Simulation summary

Within DFT-r2SCAN, a Ga atom (bonded to 4 O; 3.94 Å from the defect) at an O vacancy holding two H (charge +2; as one H on metal and a hydroxyl; the missing O was bonded to 3 Ga; nearest metals Ga at 1.9 Å, Ga at 1.9 Å, Ga at 3.1 Å, Ga at 3.8 Å and Ga at 3.9 Å) in amorphous In-Ga-O with In:Ga = 1:5 (remark: such values missed their lab check; a learned potential made the glass) is found to have a nuclear quadrupole coupling constant C_Q of ⁷¹Ga of -15.0 MHz and an EFG asymmetry parameter η of 0.12. Within DFT-r2SCAN, a Ga atom (bonded to 4 O; 2.80 Å from the defect) at interstitial H (charge -1; as a hydroxyl; nearest metals Zn at 2.5 Å, Ga at 2.5 Å, Zn at 2.6 Å, Ga at 2.8 Å and Ga at 3.0 Å) in amorphous Ga-Zn-O with Ga:Zn = 5:1 (remark: such values missed their lab check; a learned potential made the glass; metals trap two of the electrons) is found to have a nuclear quadrupole coupling constant C_Q of ⁷¹Ga of -15.2 MHz and an EFG asymmetry parameter η of 0.71. A Ga atom (bonded to 5 O at 1.87 to 2.12 Å) (the lower in coupling of 2 such) in amorphous In-Ga-O with In:Ga = 1:2 (defect-free, melt-quenched sample 3) was studied in HSE06 on r2SCAN geometries (remark: such values missed their lab check; a learned potential made the glass), where its nuclear quadrupole coupling constant C_Q of ⁷¹Ga equals -14.9 MHz. Within HSE06 on r2SCAN geometries, a Ga atom (bonded to 4 O; 3.12 Å from the defect) at interstitial H (charge -1; as a hydroxyl; nearest metals Ga at 2.4 Å, Ga at 2.6 Å, Ga at 2.9 Å, Zn at 3.0 Å and Ga at 3.1 Å) in amorphous Ga-Zn-O with Ga:Zn = 2:1 (remark: such values missed their lab check; a learned potential made the glass; metals trap two of the electrons; the sign means little, as η is near 1) is found to have a nuclear quadrupole coupling constant C_Q of ⁷¹Ga of 16.5 MHz. Within LAK on r2SCAN geometries, a Ga atom (with a share of the trapped electrons; neighbours O at 1.89, 1.92 and 1.96 Å; nearest metal Ga at 2.63 Å; 1.49 Å from the defect) at an O vacancy (charge 0; the missing O was bonded to 2 Ga and 1 Zn; nearest metals Ga at 1.5 Å, Ga at 1.6 Å, Zn at 2.3 Å, Zn at 3.3 Å and Ga at 3.6 Å) in amorphous Ga-Zn-O with Ga:Zn = 1:1 (remark: such values missed their lab check; a learned potential made the glass) is found to have a nuclear quadrupole coupling constant C_Q of ⁷¹Ga of -22.0 MHz and an EFG asymmetry parameter η of 0.61. Within HSE06 on r2SCAN geometries, a Ga atom (bonded to 4 O; 2.15 Å from the defect) at an O vacancy (charge +2; the missing O was bonded to 2 Ga and 1 Zn; nearest metals Ga at 2.2 Å, Zn at 2.5 Å, Ga at 2.9 Å, Ga at 3.0 Å and Ga at 3.2 Å) in amorphous mixed oxide of indium, gallium and zinc in the atomic proportions 1:4:1 (remark: such values missed their lab check; a learned potential made the glass; includes a lasting rearrangement of the glass) is found to have a nuclear quadrupole coupling constant C_Q of ⁷¹Ga of 19.4 MHz. A Ga atom (bonded to 4 O; 3.40 Å from the defect) at interstitial H (charge -1; as a hydroxyl; nearest metals Ga at 2.4 Å, Ga at 2.6 Å, Ga at 2.8 Å, Ga at 2.8 Å and Ga at 2.9 Å) in amorphous-phase Ga2O3 was studied in HSE06 on r2SCAN geometries (remark: such values missed their lab check; a learned potential made the glass; metals trap two of the electrons), where its nuclear quadrupole coupling constant C_Q of ⁷¹Ga equals -18.1 MHz. A Ga atom (bonded to 4 O; 3.90 Å from the defect) at interstitial H (charge -1; as a hydroxyl; nearest metals Zn at 2.3 Å, Zn at 2.4 Å, Zn at 2.6 Å, Zn at 2.7 Å and Ga at 3.0 Å) in amorphous Ga-Zn-O with Ga:Zn = 1:2 was studied in LAK on r2SCAN geometries (remark: such values missed their lab check; a learned potential made the glass; metals trap two of the electrons, and in HSE06 such forms are almost never as stable as charge +1; includes a lasting rearrangement of the glass), where its nuclear quadrupole coupling constant C_Q of ⁷¹Ga equals -17.5 MHz. A Ga atom (bonded to 4 O; 2.86 Å from the defect) at an O vacancy holding one H (charge -1; as H on metal; the missing O was bonded to 2 In and 2 Ga; nearest metals In at 1.6 Å, In at 2.1 Å, Ga at 2.2 Å, Ga at 2.3 Å and Zn at 3.4 Å) in amorphous In-Ga-Zn oxide (In:Ga:Zn = 2:3:1) was studied in DFT-r2SCAN (remark: such values missed their lab check; a learned potential made the glass; metals trap two of the electrons, and in HSE06 such forms are almost never as stable as charge +1; the sign means little, as η is near 1), where its nuclear quadrupole coupling constant C_Q of ⁷¹Ga equals -14.8 MHz and its EFG asymmetry parameter η equals 0.98. A Ga atom (bonded to 4 O and 1 H; to 4 O without the defect; 1.91 Å from the defect) at interstitial H (charge -1; as H on metal; nearest metals In at 1.8 Å, Ga at 1.9 Å, Ga at 2.3 Å, In at 2.6 Å and Ga at 3.7 Å) in amorphous mixed oxide of indium, gallium and zinc in the atomic proportions 3:2:1 was studied in DFT-r2SCAN (remark: such values missed their lab check; a learned potential made the glass; usually not the lowest form at this charge; includes a lasting rearrangement of the glass), where its nuclear quadrupole coupling constant C_Q of ⁷¹Ga equals -10.0 MHz and its EFG asymmetry parameter η equals 0.43. Within LAK on r2SCAN geometries, a Ga atom (with a share of the trapped electrons; neighbours O at 1.94, 1.98, 2.07 and 2.25 Å; nearest metal Zn at 2.53 Å; 1.91 Å from the defect) at an O vacancy holding one H (charge -1; as H on metal; the missing O was bonded to 1 In, 1 Ga and 2 Zn; nearest metals Zn at 1.3 Å, Ga at 1.9 Å, Zn at 1.9 Å, In at 2.6 Å and Ga at 3.2 Å) in amorphous phase of InGaZnO4 (3 K/ps quench) (remark: such values missed their lab check; a learned potential made the glass; it may ionize in a larger cell; metals trap two of the electrons, and in HSE06 such forms are almost never as stable as charge +1) is found to have a nuclear quadrupole coupling constant C_Q of ⁷¹Ga of -20.2 MHz and an EFG asymmetry parameter η of 0.51.